* one magnesium atom on an unsupported 1T-phase ZrS₂ monolayer with one sulfur vacancy on the upper side: RPBE on r2SCAN+rVV10 geometries (remark: the same calculation in r2SCAN+rVV10 missed its lab check; a site away from the opening is lower) −ΔE_ads at the most stable site, relative to the free atom 1.15 eV, energy of the most strongly bound site measured from the adatom state on the pristine sheet 0.31 eV
* single Nb atom on freestanding pristine monolayer 1H-MoS₂: rev-vdW-DF2 on r2SCAN+rVV10 geometries (remark: the same calculation in r2SCAN+rVV10 missed its lab check; a lower state that displaces an atom of the sheet isn't counted) −ΔE_ads at the most stable site, relative to the free atom 2.97 eV
* single Ca adatom on suspended graphene with a tetravacancy made by removing one C atom and its three neighbours, each of its 6 edge atoms terminated by one H: RPBE on r2SCAN+rVV10 geometries (remark: the same calculation in r2SCAN+rVV10 missed its lab check) −ΔE_ads at the most stable site, relative to the free atom 1.71 eV, transition-state energy for penetration relative to the free atom -1.13 eV, energy of the most strongly bound site measured from the adatom state on the pristine sheet -1.35 eV, energy at the top of the pass-through path measured from the adatom state on the pristine monolayer -0.78 eV
* Cd/1H-WS₂ free-standing monolayer with one S2 double vacancy, both S atoms of a column removed (one Cd atom): rev-vdW-DF2 on r2SCAN+rVV10 geometries (remark: the same calculation in r2SCAN+rVV10 missed its lab check) −ΔE_ads at the most stable site, relative to the free atom 0.22 eV, transition-state energy for penetration relative to the free atom 5.15 eV, energy of the most strongly bound site measured from the adatom state on the pristine sheet -0.06 eV, energy at the top of the pass-through path measured from the adatom state on the pristine monolayer 5.31 eV
* one Ag adatom on 2% biaxially tensile-strained free-standing monolayer 1H-MoS₂ with two S vacancies, one on each face, as near as they can be: r2SCAN+rVV10 (remark: this method missed its lab check) −ΔE_ads at the most stable site, relative to the free atom 2.76 eV, transition-state energy for penetration relative to the free atom 0.12 eV, energy of the Ag atom at its global minimum site, bulk Ag as reference 0.41 eV, energy of the penetration transition state referenced to bulk Ag 3.29 eV, energy of the most strongly bound site measured from the adatom state on the pristine sheet -1.90 eV, energy at the top of the pass-through path measured from the adatom state on the pristine monolayer 0.98 eV
* Cs/1H-WS₂ free-standing monolayer with one S2 double vacancy, both S atoms of a column removed (one Cs atom): RPBE on r2SCAN+rVV10 geometries (remark: the same calculation in r2SCAN+rVV10 missed its lab check) −ΔE_ads at the most stable site, relative to the free atom 2.06 eV, transition-state energy for penetration relative to the free atom 9.15 eV, energy of the most strongly bound site measured from the adatom state on the pristine sheet -1.17 eV, energy at the top of the pass-through path measured from the adatom state on the pristine monolayer 10.04 eV
* one Na atom adsorbed on 6% biaxially tensile-strained free-standing monolayer h-BN with a single B vacancy: HSE06+rVV10 on r2SCAN+rVV10 geometries (remark: the same calculation in r2SCAN+rVV10 missed its lab check) −ΔE_ads at the most stable site, relative to the free atom 3.77 eV, transition-state energy for penetration relative to the free atom -2.25 eV, energy of the most strongly bound site measured from the adatom state on the pristine sheet -3.63 eV, energy at the top of the pass-through path measured from the adatom state on the pristine monolayer -2.11 eV
* one Pt atom adsorbed on 6% biaxially tensile-strained free-standing pristine graphene: HSE06+rVV10 on r2SCAN+rVV10 geometries (remark: the same calculation in r2SCAN+rVV10 missed its lab check) −ΔE_ads at the most stable site, relative to the free atom 2.13 eV, transition-state energy for penetration relative to the free atom 2.54 eV
* single Pd atom on free-standing ML h-BN with an N-rich 5-7 tilt grain boundary (N-N bonds, misorientation 21.8°): RPBE on r2SCAN+rVV10 geometries (remark: the same calculation in r2SCAN+rVV10 missed its lab check) −ΔE_ads at the most stable site, relative to the free atom 0.57 eV, transition-state energy for penetration relative to the free atom 2.18 eV, energy of the most strongly bound site measured from the adatom state on the pristine sheet -0.09 eV, energy at the top of the pass-through path measured from the adatom state on the pristine monolayer 2.66 eV
* V atom adsorbed on free-standing graphene containing a divacancy with 4 O-for-C substitutions around its edge: rev-vdW-DF2 on r2SCAN+rVV10 geometries (remark: the same calculation in r2SCAN+rVV10 missed its lab check) −ΔE_ads at the most stable site, relative to the free atom 3.33 eV, transition-state energy for penetration relative to the free atom -1.88 eV, energy of the most strongly bound site measured from the adatom state on the pristine sheet -2.06 eV, energy at the top of the pass-through path measured from the adatom state on the pristine monolayer -0.62 eV
* Au/1H-WS₂ free-standing monolayer with one S2 double vacancy, both S atoms of a column removed (one Au atom): RPBE on r2SCAN+rVV10 geometries (remark: the same calculation in r2SCAN+rVV10 missed its lab check) −ΔE_ads at the most stable site, relative to the free atom 1.52 eV, transition-state energy for penetration relative to the free atom 3.02 eV, energy of the most strongly bound site measured from the adatom state on the pristine sheet -1.27 eV, energy at the top of the pass-through path measured from the adatom state on the pristine monolayer 3.27 eV
* one Hf atom on substrate-free monolayer 1H-WS₂ with one vacant W site: r2SCAN+rVV10 (remark: this method missed its lab check) −ΔE_ads at the most stable site, relative to the free atom 14.15 eV, energy of the Hf atom at its global minimum site, bulk Hf as reference -7.46 eV, energy of the most strongly bound site measured from the adatom state on the pristine sheet -11.98 eV
* lone platinum atom on a free-standing one-layer 1T-HfSe₂ membrane with two Se vacancies, one in each face and as near each other as possible: r2SCAN+rVV10 (remark: this method missed its lab check; the empty opening is metastable) −ΔE_ads at the most stable site, relative to the free atom 7.80 eV, energy of the Pt atom at its global minimum site, bulk Pt as reference -1.69 eV, energy of the most strongly bound site measured from the adatom state on the pristine sheet -3.22 eV
* single Sc atom on unsupported graphene with one V_C point defect: RPBE on r2SCAN+rVV10 geometries (remark: the same calculation in r2SCAN+rVV10 missed its lab check) −ΔE_ads at the most stable site, relative to the free atom 5.89 eV, transition-state energy for penetration relative to the free atom -1.64 eV, energy of the most strongly bound site measured from the adatom state on the pristine sheet -5.03 eV, energy at the top of the pass-through path measured from the adatom state on the pristine monolayer -0.78 eV
* one Rh atom on free-standing nanoporous graphene with a pore made by removing one carbon hexagon, its 6 rim atoms replaced by N: r2SCAN+rVV10 (remark: this method missed its lab check) −ΔE_ads at the most stable site, relative to the free atom 4.53 eV, energy of the Rh atom at its global minimum site, bulk Rh as reference 1.26 eV, energy of the most strongly bound site measured from the adatom state on the pristine sheet -3.13 eV
* copper [Fm3̄m], pair of substitutional titanium (replacing copper) and interstitial hydrogen atoms, supercell of 108 sites, pair distance 1.87 Å, 3 shared host neighbours, H with 3 neighbouring Cu: DFT-r2SCAN (remark: not checked against measurements) binding energy (positive for attraction) -0.024 eV
* one Co atom on free-standing monolayer h-BN with a six-atom hole (one ring): RPBE on r2SCAN+rVV10 geometries (remark: the same calculation in r2SCAN+rVV10 missed its lab check) −ΔE_ads at the most stable site, relative to the free atom 4.32 eV, energy of the most strongly bound site measured from the adatom state on the pristine sheet -4.32 eV
* one vanadium atom on an unsupported 1T-phase ZrS₂ monolayer with one sulfur vacancy on the upper side: rev-vdW-DF2 on r2SCAN+rVV10 geometries (remark: the same calculation in r2SCAN+rVV10 missed its lab check) −ΔE_ads at the most stable site, relative to the free atom 4.55 eV, transition-state energy for penetration relative to the free atom -2.17 eV, energy of the most strongly bound site measured from the adatom state on the pristine sheet -0.30 eV, energy at the top of the pass-through path measured from the adatom state on the pristine monolayer 2.08 eV
* one Cd atom on free-standing monolayer h-BN with a four-atom hole (one N and its three neighbours) whose 6 rim atoms each carry one H: HSE06+rVV10 on r2SCAN+rVV10 geometries (remark: the same calculation in r2SCAN+rVV10 missed its lab check) −ΔE_ads at the most stable site, relative to the free atom 0.21 eV, transition-state energy for penetration relative to the free atom 2.13 eV, energy of the most strongly bound site measured from the adatom state on the pristine sheet -0.05 eV, energy at the top of the pass-through path measured from the adatom state on the pristine monolayer 2.29 eV
* one Sr atom on a substrate-free 1H-WS₂ single layer with an isolated S vacancy in the upper atomic plane of S: RPBE on r2SCAN+rVV10 geometries (remark: the same calculation in r2SCAN+rVV10 missed its lab check) −ΔE_ads at the most stable site, relative to the free atom 2.52 eV, transition-state energy for penetration relative to the free atom 7.87 eV, energy of the most strongly bound site measured from the adatom state on the pristine sheet -2.29 eV, energy at the top of the pass-through path measured from the adatom state on the pristine monolayer 8.10 eV
* one titanium atom on an unsupported 1T-phase TiS₂ monolayer with one sulfur vacancy on the upper side: HSE06+rVV10 on r2SCAN+rVV10 geometries (remark: the same calculation in r2SCAN+rVV10 missed its lab check; a lower state that displaces an atom of the sheet isn't counted) −ΔE_ads at the most stable site, relative to the free atom 4.64 eV, energy of the most strongly bound site measured from the adatom state on the pristine sheet 0.20 eV
* one Ru atom on a perfect InSe monolayer without a substrate: rev-vdW-DF2 on r2SCAN+rVV10 geometries (remark: the same calculation in r2SCAN+rVV10 missed its lab check) −ΔE_ads at the most stable site, relative to the free atom 5.00 eV
* Mg single atom on suspended monolayer h-BN containing a four-atom vacancy cluster (N + 3 nearest neighbours): r2SCAN+rVV10 (remark: this method missed its lab check) −ΔE_ads at the most stable site, relative to the free atom 6.63 eV, energy of the Mg atom at its global minimum site, bulk Mg as reference -4.82 eV, energy of the most strongly bound site measured from the adatom state on the pristine sheet -6.49 eV
* single Au atom on free-standing monolayer 1H-MoTe₂ with one Te of the top layer substituted by O: RPBE on r2SCAN+rVV10 geometries (remark: the same calculation in r2SCAN+rVV10 missed its lab check; a site away from the opening is lower) −ΔE_ads at the most stable site, relative to the free atom 0.64 eV, energy of the most strongly bound site measured from the adatom state on the pristine sheet 0.01 eV